Calculated properties

formula	space group	system	measured	functional	remark	theoretical band gap [eV]
CdMgSSe	#160	uniaxial strain ∥ [0001]: +0.75%	-	r²SCAN+D4	-	1.73
NpTe	#221	-	-	MS1	-	0.00
BiLi9Sb2	#71	(001) biaxial strain, ε = +0.75%	-	GW (G0W0@r²SCAN)	doubtful: the k-mesh, or the interpolation on it, may be too coarse	1.06
CoMoTi	#44	-	-	GGA-PBEsol	-	0.00
Li2HgSiS3Se	P1	-	-	HSE	-	3.37
W2V2Se3Te5	P3m1	-	-	r²SCAN+rVV10	-	0.00
MoTi2Zn2Zr	#65	uniaxial strain ∥ [001]: +1.5%	-	HSE	-	0.00
Sn4S5Te3	P3m1	-	-	MGGAC	-	0.00
Mg3MoN4	#31	under biaxial strain of +1.5% in the (010) plane, other dimensions fixed	-	DSH	-	4.98
C4FeHgN4S4	#82	-	-	HSE	-	2.35
NbO8TaY2	#3	using the In2TaNbO8 cell parameters	-	DD-RSH-CAM	-	6.46
tetragonal AgGaS2	-	+3% strain along [100], no Poisson relaxation	unstrained AgGaS2 (I-42d): band gap = 2.76 eV (298 K)	HSEsol	-	2.06
CeFeSi	#129	(001) biaxial strain, ε = +0.75%	-	GGA-PBEsol	-	0.00
Ga6S2Se3	#166	-	-	BEEF-vdW	-	0.00
B4C2RhRu3Y2	#21	-	-	HSE	-	0.00
F2Na4SrTe2	#123	pressure: 4 GPa	-	HSE06@PBE	-	0.88
Au6ZnGa	P-6m2	-	-	SOGGA11	-	0.00
MgCu2SiSSe3	P1	P1 order with 67% unlike pairs	-	HSE	-	2.37
CdGe2O5	#2	-	-	revPBE0	-	4.34
MoS2Se2Te2W2	#156	(0001) biaxial strain, ε = -3%	-	PBEsol+DMFT	-	0.00
Ga3B5N5As3	P3m1	-	-	rev-vdW-DF2	-	0.00
Hf4S3Se5	#6	Pm-ordered, unlike-pair fraction 33%	-	RS-DDH	-	1.13
Bi2O3	P63mc	-	Bi2O3 (cubic): band gap = 2.9 eV (300 K, approximate)	HSE	-	2.38
AsPt5Y	#123	-	-	OFR2	-	0.00
MgCd2Hg2S5	R3m	-	-	optB88-vdW	-	0.58
AlGa4InN6	#146	(11-20) biaxial strain, ε = -1%	-	HSE	-	3.09
ClGaS	#38	(001) biaxial strain, ε = +1.5%	-	r²SCAN+D3(BJ)	-	2.86
Al3CuRh4	#47	pressure: 1.5 GPa	-	HSE	-	0.00
BCSi2Ti6	#12	under biaxial strain of +2% in the (001) plane, other dimensions fixed	-	PBEsol+DMFT	-	0.00
α-Ga2O3	R-3c	+2.4% biaxial strain in the (10-10) plane, other dimensions held	unstrained Ga2O3 (α, corundum, R-3c): band gap = 5.1 eV	GLLB-SC	-	4.31
HgPbTe2	#5	-	-	HSE	-	0.00
CdHgS4Zn2	#121	-	-	HSE	-	2.04